Calculated properties

- Nb2CN [Imma], neutral nitrogen antisite on the carbon site (site 2 of 2), 32-site supercell, all Δμ = 0 relative to the elemental phases: PBEsol formation energy -1.25 eV
- Si3GeSn2 [Imm2], neutral native silicon interstitial, 30-site supercell, all Δμ = 0 relative to the elemental phases: PBEsol (remark: doubtful: it includes the strain energy of another functional's geometry) formation energy 1.92 eV
- SiO2 (silica) [P6322], neutral oxygen vacancy (site 1 of 2), 36-atom cell, Si-rich growth conditions: PET-OMAD-S (machine-learned potential) formation energy 0.90 eV
- AlB2-type MnB2 [P6/mmm], neutral Mn-on-B antisite, 24-atom cell, B-rich: MACE-MPA-0 (machine-learned potential) formation energy 3.63 eV
- TiPBr, neutral bromine vacancy in a sheet, 36-site supercell, all Δμ = 0 relative to the elemental phases: PBEsol formation energy 2.69 eV
- NbSnS4 [P3m1], neutral niobium vacancy, 24-site supercell, all Δμ = 0 relative to the elemental phases: r2SCAN+D3(BJ) formation energy 4.81 eV
- InAl2P3 [P3m1], neutral phosphorus antisite on the indium site, biaxial ε∥ = -2.4% in (0001) ({111} in cubic indices), 24 atoms/cell, μi from the pure elements: r2SCAN+D3(BJ)-ATM formation energy 1.83 eV
- FePtNi6 [P4/mmm], neutral platinum antisite on the nickel site (next to 4 Fe and 8 Ni), 32-site supercell, all Δμ = 0 relative to the elemental phases: PBEsol formation energy -0.19 eV
- rock salt silver bromide, neutral native bromine interstitial, 32-atom cell, Ag-rich growth conditions: PBE formation energy 1.84 eV
- Zr3TiN4 [P4/mmm], neutral zirconium vacancy (site 1 of 2), 32-atom supercell at +0.75% equibiaxial strain parallel to (001), pure elements as reservoirs: r2SCAN+SOC (remark: doubtful: it includes the strain energy of another functional's geometry) formation energy 2.95 eV
- In3GaTe2Se2 [P3m1], neutral indium vacancy (site 3 of 3), 32-site supercell, all Δμ = 0 relative to the elemental phases: PBE+D3(BJ) formation energy 1.84 eV
- Sb3AsSe3 [R3m], neutral antimony antisite on the selenium site, 28-site supercell, all Δμ = 0 relative to the elemental phases: LDA (remark: doubtful: it includes the strain energy of another functional's geometry) formation energy 0.88 eV
- Pb3Si2C [I-4m2], neutral silicon vacancy, 30-site supercell, all Δμ = 0 relative to the elemental phases: r²SCAN formation energy -0.59 eV
- cubic perovskite BaMoO3 [Pm-3m], neutral barium vacancy, 35-site supercell, all Δμ = 0 relative to the elemental phases: r²SCAN formation energy 3.89 eV
- gamma-pentaniobium trisilicide, neutral hydrogen in an interstitial position, 32-atom cell, Si-rich growth conditions: PET-MAD-S 1.6 (machine-learned potential) formation energy -0.53 eV
- LiCu3O2 [R-3m], neutral native oxygen interstitial, 24-site supercell, all Δμ = 0 relative to the elemental phases: LDA (remark: doubtful: it includes the strain energy of another functional's geometry) formation energy -0.50 eV
- orthorhombic lanthanum cuprate, neutral lanthanum vacancy, 28-site supercell, all Δμ = 0 relative to the elemental phases: r²SCAN (remark: doubtful: it includes the strain energy of another functional's geometry) formation energy 9.49 eV
- NbS2, neutral Nb-on-S antisite in a sheet, 36-atom cell, S-rich: optB88-vdW (remark: doubtful: it includes the strain energy of another functional's geometry) formation energy 6.81 eV
- Nb2W2S7Se [P3m1], neutral W-on-Nb antisite (next to 6 S), 36-atom cell, from the pure elements: PBE+D3(BJ) formation energy 0.59 eV
- TaVN2 [P3], neutral tantalum antisite on the vanadium site (site 1 of 3), 36-site supercell, all Δμ = 0 relative to the elemental phases: MACE-MPA-0 (machine-learned potential) formation energy -0.64 eV
- YNbO4 (yttrium niobate) [P21], neutral oxygen vacancy (site 4 of 4), 24-site supercell, all Δμ = 0 relative to the elemental phases: PBE (remark: doubtful: it includes the strain energy of another functional's geometry) formation energy 4.92 eV
- W4Se7Te [Pm], neutral tellurium antisite on the selenium site (site 7 of 7), 24-site supercell, all Δμ = 0 relative to the elemental phases: PBE (remark: doubtful: it includes the strain energy of another functional's geometry) formation energy 1.14 eV
- Ni6In2BiSb [P2], neutral indium vacancy (site 2 of 2), 30-site supercell, all Δμ = 0 relative to the elemental phases: LDA (remark: doubtful: it includes the strain energy of another functional's geometry) formation energy 2.90 eV
- Pt4GeSi3 [Pm], neutral Pt vacancy (site 3 of 4), 32-atom cell, from the pure elements: PBEsol formation energy 1.65 eV